DFT results

[ωB97X-D3(BJ)] gaseous MoF5(SMe)⁻, doublet, anion of: pentafluoro(methanethiolato)molybdenum: max. Hirshfeld spin on any one F atom = 0.05, Hirshfeld spin population on the methanethiolato ligand = 0.01
[DFT (PBEsol)] tetragonal (P42/nmc) ZrO2 with Si on 6.25% of the cation sites, clamped to the polar phase's (111) plane at -2% biaxial strain, in its own lowest orientation, one quasi-random Zr30Si2O64 cell (remark: not checked against measurements): orientationally averaged ε_∞ = 5.41